{"formula": "cubic RhFe7", "sg": "Fm-3m, No. 225", "case": "lattice parameters set to RhNi7 values", "xc": "PBEsol", "net moment [μB/atom]": 1.0}
{"formula": "rhombohedral TiBi2FeO6", "sg": "R-3, No. 148", "case": "biaxial ε∥ = +3%, (0001) plane", "xc": "LAK", "net moment [μB/atom]": 0.4}
{"formula": "VFeCu4", "sg": "Cmmm", "xc": "PBEsol", "remark": "doubtful", "net moment [μB/atom]": 0.0}
{"formula": "Mn3Fe3Co2Pt2", "sg": "P4mm", "case": "on the lattice of Mn3Fe3Co2Ni2", "xc": "PBEsol", "remark": "doubtful", "net moment [μB/atom]": 0.6}
{"formula": "B2 NiMn", "sg": "Pm-3m, No. 221", "case": "-2% strain applied along the [001] axis", "xc": "v2-sregTM", "net moment [μB/atom]": 2.2}
{"formula": "trigonal Fe2Pt", "sg": "P-3m1, No. 164", "case": "at 20 GPa", "xc": "optB86b-vdW", "net moment [μB/atom]": 1.9}
{"formula": "tetragonal RbCuMnTe2", "sg": "I-4m2, No. 119", "case": "+2.4% strain along the [001] axis, no transverse cell relaxation", "xc": "SCAN+rVV10", "net moment [μB/atom]": 1.0}
{"formula": "tetragonal Zr2MnIr2RuAl2", "sg": "P-4m2, No. 115", "xc": "PBEsol", "net moment [μB/atom]": 0.1}
{"formula": "tetragonal FePt4Ni4", "sg": "I4/mmm, No. 139", "case": "-2.4% strain along the [100] axis, no transverse cell relaxation", "xc": "PBEsol", "net moment [μB/atom]": 0.7}
{"formula": "hexagonal EuLiP", "sg": "P63/mmc, No. 194", "xc": "r2SCAN", "net moment [μB/atom]": 2.3}
{"formula": "Co2AgCu3", "sg": "P4/mmm", "case": "on the lattice of Pt2AgCu3", "xc": "AM05", "net moment [μB/atom]": 0.6}
{"formula": "orthorhombic Sr2Mn4PbSi3", "sg": "Amm2, No. 38", "case": "lattice parameters set to Sr2Mn4Si3Ge values", "xc": "HSE06", "net moment [μB/atom]": 1.3}
{"formula": "Mn4N", "sg": "Pm-3m", "case": "+1.6% uniaxial strain along [111]", "xc": "PBEsol", "remark": "doubtful", "net moment [μB/atom]": 0.3, "experimental value": "unstrained Mn4N (Pm-3m): saturation moment per atom 0.192 μB (0 K)"}
{"formula": "tetragonal V2Mn3Al", "sg": "P4/mmm, No. 123", "xc": "LAK", "remark": "doubtful", "net moment [μB/atom]": 0.7}
{"formula": "tetragonal MnPd3Ni12", "sg": "P4/mmm, No. 123", "xc": "HSE06", "net moment [μB/atom]": 0.9}
{"formula": "monoclinic NiAg2CuO4", "sg": "P2/m, No. 10", "xc": "r2SCAN", "remark": "doubtful", "net moment [μB/atom]": 0.3}